Computed values

KH4F5 in I4_1/a | r2SCAN shifted to the HSE06 gap | onset of direct absorption at 1 per μm: 10.02 eV | calculated onset above band gap: 0.08 eV | onset of direct absorption at 10 per μm: 10.69 eV | direct absorption at 589 nm: 0.00 per μm | efficiency of an ideal solar cell 0.5 μm thick by direct absorption: 0.0 %
La2MgPt6B in R-3m | DFT (r2SCAN) | mean Bader charge (La): 1.67 e | mean Bader charge (Mg): 1.56 e | mean Bader charge (Pt): -0.88 e | mean Bader charge (B): 0.36 e
manganese nitrate in Pa-3 | r2SCAN+U | elastic constant (C11): 39.8 GPa | elastic constant (C12): 30.6 GPa | elastic constant (C44): 17.4 GPa
potassium cadmium uranium sulfide (K2CdUS4) in P2/m | hybrid DFT (HSE06) | calculated band gap: 2.57 eV
LaZrCo10 intermetallic in Pmmm | DFT (r2SCAN) | resistivity times mean free path along worst axis: 24.4 ×10⁻¹⁶ Ω m² | spin polarisation of current: 62 %
Li3Cr3SiO8 in R-3m | r2SCAN+U | net magnetic moment: 0.00 μB per atom
BaY2F8 in P4/mmm | DFT (r2SCAN) | distance to the next valence band: 0.20 eV
Ca2PdGa5 intermetallic in Cmcm | DFT (r2SCAN) | unscreened plasma energy of free electrons: 3.44 eV | least unscreened plasma energy over polarisations: 2.61 eV | lowest plasmon: 12.49 eV | plasmonic quality −ε1/ε2 at 633 nm: 0.18 | sunlight absorbed by an opaque piece: 37 % | daylight through a 10 nm film: 18 %
C17H12ClN3O5 in P-1 | hybrid DFT (HSE06) | calculated band gap: 2.93 eV
strontium amide in P2_1/c | r2SCAN shifted to the HSE06 gap | refractive index at 589 nm (at 35° from c): 1.64 | refractive index at 589 nm (along b): 1.64 | refractive index at 589 nm (at 15° from a): 1.66
Sr2GeTe4 in P2_1/m | r2SCAN+rVV10 | mean Bader basin volume (Sr): 21.1 Å³ | mean Bader basin volume (Ge): 19.0 Å³ | mean Bader basin volume (Te): 45.5 Å³
MgPd2Ga intermetallic in Cmcm | DFT (r2SCAN) | field gradient Vzz (Mg): -0.21 ×10²¹ V/m² | field gradient's asymmetry (Mg): 1 | quadrupole coupling size (Mg): 1.03 MHz | highest NQR line (Mg): 0.273 MHz | field gradient Vzz (Pd): 1.20 ×10²¹ V/m² | field gradient's asymmetry (Pd): 0.39
rubidium lead bismuth oxide (RbPbBiO3) in P2_1/m | DFT (r2SCAN) | formation energy: -1.36 eV per atom
silica in I-42d | DFT (r2SCAN) | energy above hull: 6 meV/atom | cohesive energy: 6.47 eV/atom | density: 2.23 g/cm³ [experimental value: SiO2 (phase not stated): density 2.65 g/cm³ (crystalline); SiO2 (α): cohesive energy 1851 kJ/mol (0 K, from formation enthalpies)]
Sc3AsTe3 in P2_1/m | hybrid DFT (HSE06) | calculated band gap: 0.00 eV
zirconium titanium carbide (ZrTiC) in C2/m | DFT (r2SCAN) | permittivity at 633 nm (ε1): 0.06 | permittivity at 633 nm (ε2): 13